Sc3GaN4 [Pm-3m]; PET-OMAD-S (machine-learned potential); average volume per atom: 10.8 Å³ per atom
cubic BaCaTiZrO$_{6}$ [#216], same cell size and shape as SrCaTiZrO$_{6}$; DFT-r2SCAN; m$_{e}$*: 0.62 m0
rhombohedral SnSb$_{2}$O$_{6}$ [#146]; DFT-PBEsol; single-crystal elastic constant C33: 137.9 GPa; single-crystal elastic constant C44: 27.39 GPa; VRH Poisson's ratio: 0.312; polycrystalline longitudinal sound velocity: 3.541 km s⁻¹; transverse wave speed c$_{T}$ in a polycrystalline solid: 1.850 km s⁻¹; θ$_{D}$^el: 249.6 K
iron gallium sulfide (FeGa$_{2}$S$_{4}$), 2D sheet, +0.75% in-plane biaxial strain; DFT-PBEsol; avg. NN distance r$_{NN}$: 2.294 Å; thickness t measured between outermost atomic centres: 9.065 Å; distance from sulfur to the closest atom in its first coordination shell: 2.232 Å; distance from sulfur to the furthest atom in its first coordination sphere: 2.440 Å